Simulation summary

zinc-blende MgSe, +1.2% equibiaxial strain in (111)
functional: r2SCAN+D3(BJ)
total (electronic + ionic) dielectric constant: 6.7